Calculations on the reaction SiI2OCH(CH3)2* → SiIOCH(CH3)2* + I* on Si-terminated C49-TiSi2(021) (axes a < c < b) with r²SCAN+rVV10//rev-vdW-DF2 (remark: the same calculation in rev-vdW-DF2 missed its lab check; the saddle is mainly another motion than the bond's breaking) yield an intrinsic activation energy of the surface step, from the adsorbed reactant of 0.15 eV. Calculations on the reaction Ir(hfac)(CO)2* → Ir(CF3C(O)CC(CF3)O)(CO)2* + H* on Ir(211) precovered with 1.1 hfac per nm² (1.82 nm² cell, hfac: hexafluoroacetylacetonate) with RPBE//rev-vdW-DF2 yield an intrinsic activation energy of the surface step, from the adsorbed reactant of 1.46 eV, a saddle-point energy with respect to the gaseous reactant of 0.55 eV and a change in transition-state energy from the clean surface, with both energies relative to the gas of 0.51 eV. Calculations on the surface reaction SiHCl₃* → SiHCl₂* + Cl* over Si-terminated CoSi₂(111) with a preadsorbed ethylcyclopentadienyl density of 3.4 per nm² (surface cell area 1.49 nm²) with RPBE//rev-vdW-DF2 (remark: the layer has a lower arrangement that the search missed; the barrier may be too high, as the path starts above the reactants' lowest state; the barrier may be too low, as DFT didn't follow the whole path; the reactant is unbound in this method, so this means little) yield an intrinsic activation energy of the surface step, from the adsorbed reactant of 1.91 eV. With optB88-vdW//rev-vdW-DF2, we obtain for decomposition of adsorbed Hf(NH₂)(HI)I₃ to adsorbed Hf(NH₂)I₃ and adsorbed HI on Hf/N-terminated HfN(100) (remark: the same calculation in rev-vdW-DF2 missed its lab check; freeing the products takes more than this barrier; only an estimate, as no saddle converged; a reactant or product has no intact minimum) an intrinsic activation energy of the surface step, from the adsorbed reactant of 0.15 eV. Calculations on the elementary step Si(CH₃)₃(OC(CH₃)(CHC(CH₃)(O)))* → Si(CH₃)₃* + acac* over Cu(111) (acac: acetylacetonate) with RPBE//rev-vdW-DF2 (remark: the reactant is unbound in this method, so this means little) yield an intrinsic activation energy of the surface step, from the adsorbed reactant of 2.14 eV. Calculations on the reaction Ru(CH2CHCHCH2)(PhEt)* → Ru(cyclo[C(CHCH3)CHCHCHCHCH])(CH2CHCHCH2)* + H* on Ru(0001) precovered with 7.5 CO per nm² (1.59 nm² cell, PhEt: ethylbenzene) with RPBE//rev-vdW-DF2 (remark: an adsorbate's ring lies on the surface, and has nearly left its metal; an adsorbed state may be short-lived; the reactant is unbound in this method, so this means little) yield an intrinsic activation energy of the surface step, from the adsorbed reactant of 0.75 eV. With RPBE//rev-vdW-DF2, we obtain for the reaction Al(N(CH3)2)Cl* → AlCl* + N(CH3)2* on Al/Cu-terminated θ-CuAl2(101) an intrinsic activation energy of the surface step, from the adsorbed reactant of 0.53 eV. With RPBE//rev-vdW-DF2, we obtain for the reaction MoO2(acac)2* → MoO2(acac)* + acac* on Mo(110) precovered with 9.1 CO per nm² (1.75 nm² cell, acac: acetylacetonate) (remark: DFT didn't follow the whole path; the reactant is unbound in this method, so this means little) an intrinsic activation energy of the surface step, from the adsorbed reactant of 1.67 eV. With rev-vdW-DF2, we obtain for SiHCl₃* → SiCl₃* + H* on the Ni-terminated (100) surface of δ-Ni₂Si (b < a < c setting) with 2.9 PF₃/nm² preadsorbed (surface cell area 1.05 nm²) (remark: this method missed its lab check on clean surfaces' barriers; the layer rearranges into a higher form than its reference, and a lower one may exist; an adsorbed state may be short-lived; it may split as it lands) an intrinsic activation energy of the surface step, from the adsorbed reactant of 0.04 eV. Calculations on the reaction Al(hfac)I* → Al(hfac)* + I* on Al/Cu-terminated η2-CuAl(001) (axes b < c < a) (hfac: hexafluoroacetylacetonate) with r²SCAN+rVV10//rev-vdW-DF2 (remark: the same calculation in rev-vdW-DF2 missed its lab check) yield an intrinsic activation energy of the surface step, from the adsorbed reactant of 0.60 eV. With r²SCAN+rVV10//rev-vdW-DF2, we obtain for the reaction NiCp(NO)* → Ni(cyclo[CCHCHCHCH])(NO)* + H* on Ni/Si-terminated NiSi(111) precovered with 5.2 Cl per nm² (1.16 nm² cell) (remark: the same calculation in rev-vdW-DF2 missed its lab check on clean surfaces' barriers; the layer rearranges into a higher form than its reference, and a lower one may exist; the barrier may be too high, as the path starts above the reactants' lowest state; the search may have missed a lower arrangement of the layer) an intrinsic activation energy of the surface step, from the adsorbed reactant of 2.58 eV. Calculations on the CH₂NH* → CHNH* + H* step on Al-terminated D0₂₃-ZrAl₃(110) with RPBE//rev-vdW-DF2 yield an intrinsic activation energy of the surface step, from the adsorbed reactant of 0.87 eV and a saddle-point energy with respect to the gaseous reactant of -0.21 eV.